DFT results

According to r2SCAN+rVV10//rev-vdW-DF2, the elementary step *PH → *H + *P on the Co/Si-terminated (100) surface of CoSi (remark: the same calculation in rev-vdW-DF2 missed its lab check; the slab's lower magnetic state isn't used) has an activation barrier relative to the adsorbed reactant of 0.03 eV.

According to DFT (r2SCAN), an In atom (bonded to 6 O; 3.66 Å from the defect) at an O vacancy holding one H (charge +1; as H on metal; the missing O was bonded to 1 In, 1 Ga and 2 Zn; nearest metals Zn at 2.0 Å, Zn at 2.0 Å, In at 2.5 Å, Ga at 2.9 Å and Ga at 3.2 Å) in amorphous indium gallium zinc oxide with an atomic ratio of In:Ga:Zn = 3:1:2 (remark: such values missed their lab check, which had only other elements; a learned potential made the glass) has a QCC C_Q for In-115 of 281 MHz and an electric-field-gradient (EFG) asymmetry η of 0.44.

According to RPBE//r2SCAN+rVV10, the etch reaction ScF3(s) + TMEDA(g) → ScF3(TMEDA)(g) (TMEDA = tetramethylethylenediamine) of ScF3(s) (space group Pm-3m) (remark: only r2SCAN+rVV10 has a lab check's verdict) has a ΔE_overall per atom removed of 0.98 eV.

At the DFT (r2SCAN) level, Al_Ru substitutional defect at the coincidence-site interface of RuAl(110) and TiN(111) with N termination of TiN (energetically preferred site, antisite coverage of one per 1.64 nm², surface unit cells matched 13:21, relative rotation 11.3°, 1.7% and -1.2% strain on TiN) (remark: an idealized interface, with no sites tried inside the TiN) shows a shortest Al-N bond length at the antisite atom of 1.98 Å, a distance from the Al antisite atom to the nearest other Al atom of 2.64 Å, a shortest Al-Ru bond length at the antisite atom of 2.71 Å, a QTAIM charge of the Al antisite atom of 2.02 e and a volume of the Voronoi polyhedron around the Al antisite atom of 11.9 Å³.

According to B3LYP-D4/C-PCM with 12 explicit outer waters, the [In(C2H3N3)2(H2O)4]³⁺ complex in water (octahedral, singlet, ligand bound by 2 ring N, protonated at ring N ×2; ligand, in any protonation state: 1,2,4-triazole) has an average In–N bond distance to the ligand ring of 2.221 Å, a d_avg(In–OH₂) of 2.216 Å, a number of H-bonds donated to outer-shell waters of 9 and a count of accepted hydrogen bonds from outer-sphere water of 4.

At the r2SCAN+rVV10 level, vacancy-compensated La-doped Hf0.5Zr0.5O2 (monoclinic, P21/c) with 6.25% La on cation sites and 1.56% vacancies on O sites (zero external stress, random alloy modelled by one Hf15Zr15La2O63 SQS) shows a mean static relative permittivity at constant strain of 19.3, a smallest principal component of the clamped static dielectric tensor of 16.0, an intermediate principal value of the clamped static dielectric tensor of 20.3 and a highest principal static relative permittivity at constant strain of 21.5.

According to harmonic transition-state theory on RPBE//rev-vdW-DF2, CH2CHCCH2O* dissociation to CHCHCCH2O* + H* at the (10-11) surface of ruthenium has a log10 k_fwd (s⁻¹) at 200 °C of 10.9, a log10 k_fwd (s⁻¹) at 300 °C of 11.3, a log10 k_fwd (s⁻¹) at 400 °C of 11.7 and a log10 kb (s⁻¹ per site, unit coverages) at 300 °C of 8.5.

At the DFT (PBEsol) level, a nickel disilicide(335) slab (structure: fluorite (C1), reconstruction: none, vicinal to: (111), terrace termination: full Si-Ni-Si layer, edge termination: second lowest in PBEsol energy at mid-range μ, least coordinated atom: Si (CN 5), Si surplus over bulk and terraces: 1 per period) (remark: not checked against measurements) shows a surface energy σ (chemical potentials midway between the pure elements' limits) of 1.5 J/m2.

According to r2SCAN on HSE06 geometries, a Ta interstitial (Ta_i) in beta-trisilicon tetranitride (charge +3, spin 1, about S6 symmetry, nucleus: Ta with 6 N at 2.34 Å, part of the defect and with the most spin) has an integrated spin magnetization in the atom's Voronoi volume of 1.540 electrons.

According to r2SCAN+rVV10 on rescaled rev-vdW-DF2 geometries, an adsorbed O atom on the Al(111) surface (2.0 × 10¹⁴ O atoms/cm², lowest-energy position) (remark: the same calculation in rev-vdW-DF2 missed its lab check on pure metals) has a ΔE_O = E(O*) − E(*) − [E(H2O, gas) − E(H2, gas)] of -2.18 eV.

According to hybrid DFT (HSE06), interstitial O in amorphous In-Ga-Zn oxide (In:Ga:Zn = 2:1:1) (at a site where it rests at charge 0 as a peroxide ion, with O bonded to In at 2.25 Å, In at 2.38 Å, In at 2.43 Å, and O bonded to In at 2.27 Å, Ga at 2.34 Å, In at 2.47 Å) (remark: a learned potential made the glass; not checked against measurements, and a related check on crystals missed; a single hole may be bound too weakly; one site in one model; includes a lasting rearrangement of the glass) has a (0/-) acceptor level below the conduction band of 0.52 eV, a (-/2-) double acceptor level below the conduction band of 0.99 eV, a (0/-) acceptor level above the valence band of 1.83 eV and a (-/2-) double acceptor level above the valence band of 1.35 eV.

At the r2SCAN+rVV10 on rescaled PBEsol geometries level, an elemental silver(775) slab (space group Fm-3m, cubic) (miscut from (111), without reconstruction) (remark: not checked against measurements) shows a surface energy σ of 1.2 J/m2. When Ag (Fm-3m) is measured, the mean surface energy is 1.14 J/m².